Computed values

monoclinic YGaAlN3 [P21] by PET-MAD-S 1.6 (machine-learned potential) => cell volume per atom 12.8 A^3/atom
spinel MnIn2O4 by r²SCAN => total magnetic moment per atom 0.00 μ_B/atom